Calculated properties

AuCa2Sb (space group I4/mmm, no. 139) was studied in N12-SX, where its theoretical band gap equals 0.2 eV.

Ru2NiAl3 (space group P4/mmm) was studied in HSE12s, where its theoretical band gap equals 0.0 eV.